Computed values

r2SCAN ΔSCF gives Cu on B's site in cubic BAs (space group F-43m) (charge -2, atom: B with 4 As at 2.05 to 2.08 Å, 3.4 Å from the defect) (remark: such values missed their lab check, which had only other elements; one k-point can split like atoms by about 0.3 eV) a change in boron 1s binding energy from its perfect-crystal value of -0.89 eV, an initial-state B 1s binding-energy shift with respect to the pristine crystal of -0.88 eV and a final-state contribution to the B 1s core-level shift relative to the perfect crystal of -0.01 eV.
PBEsol ΔSCF on r2SCAN geometries gives a Li-on-Al substitution neighboring a B-on-Al substitution in wurtzite aluminum nitride (charge -2, atom: B with 4 N at 1.54 to 1.74 Å, part of the defect) (remark: such values missed their lab check, which had only other elements) a B 1s BE shift referenced to the boron-on-aluminum defect with charge 0 of -1.20 eV.
PBEsol ΔSCF on r2SCAN geometries predicts that an O-site vacancy neighboring a B-on-Si substitution in hafnium silicate (HfSiO₄) (space group I4₁/amd) (charge +1, atom: B with 3 O at 1.38 to 1.39 Å, part of the defect) (remark: such values missed their lab check, which had only other elements) has a B 1s BE shift referenced to the boron-on-silicon defect with charge -1 of 0.53 eV.
PBEsol ΔSCF on r2SCAN+rVV10 geometries predicts that a B atom (in BCl2; bonded to 2 Cl, and to Si of the surface) of the adsorbed product of the step Si-H* + BCl3 → Si-BCl2* + HCl on H-terminated Si₀.₅Ge₀.₅(100)-(2×1) (one H per dimer atom) (adsorption density 0.82 nm⁻²) (remark: not checked against measurements; one random arrangement of the alloy; the product may have lower forms; less sure, as electrons probably drifted into a level that the hole pulls down) has a B 1s binding energy shift relative to B bonded to 3 Cl in gas-phase BCl₃ of -4.21 eV.
r2SCAN ΔSCF gives N on B's site next to interstitial H in h-BN (space group P63/mmc) (at the measured lattice, charge +1, atom: B with 3 N at 1.43 to 1.47 Å, 2.5 Å from the defect) (remark: such values missed their lab check, which had only other elements) a change in boron 1s binding energy from its perfect-crystal value of 1.35 eV, an initial-state B 1s binding-energy shift with respect to the pristine crystal of 1.36 eV and a final-state contribution to the B 1s core-level shift relative to the perfect crystal of -0.01 eV.
r2SCAN ΔSCF on r2SCAN+rVV10 geometries gives a B atom (bonded to 3 F, and to O of the surface) of intact adsorbed BF3 on amorphous HfO₂ with 6.7 F atoms/nm² (adsorption density 0.84 nm⁻²) (remark: not checked against measurements; one small patch, and a learned potential made the glass; the surface is metastable, as it has a lower form) a B 1s binding energy shift relative to B bonded to 3 F in gas-phase BF₃ of -3.08 eV, an initial-state term of ΔE_B(B 1s) relative to B attached to 3 F in BF₃ gas of -0.54 eV and a final-state contribution to the B 1s core-level shift relative to B bonded to 3 F in gas-phase BF₃ of -2.54 eV.
HSE06 ΔSCF on r2SCAN+rVV10 geometries gives a B atom (in BCl; bonded to Cl, and to 2 O of the surface) of the adsorbed product of the step O-H* + O-BCl2* → (O)2BCl* + HCl (earlier: BCl3 binds at O-H and loses Cl as HCl) on a-InGaZnO₄ (6.9 OH/nm²) (adsorption density 0.86 nm⁻²) (remark: not checked against measurements; one small patch, and a learned potential made the glass; the surface is metastable, as it has a lower form; the product may have lower forms) a B 1s binding energy shift relative to B bonded to 3 Cl in gas-phase BCl₃ of -3.27 eV.